According to r2SCAN linear response, NiMnTc2O6 in R3 has a Dsw (linear response) of 2767 meV Å².